DFT results

## Au1 Cu1 In1, (001)-cut slab, about 14 Å thick (on the ordered crystal's own axes), with Sn for the outermost In
PBEsol+D3(BJ) results
remark: doubtful
work function φ: 4.45 eV

## Hg2 U1(112̄0) slab in P6/mmm, 10.1 Å film
HSEsol results
work function φ: 4.20 eV

## Co2 In1 Nb2(101) slab in P4/mbm, 8.4 Å film
r²SCAN results
work function φ: 3.86 eV

## Ag4 Ba1 Pd2(100) slab in I4/mmm, 3.5 Å film
GGA-PBEsol results
work function φ: 4.65 eV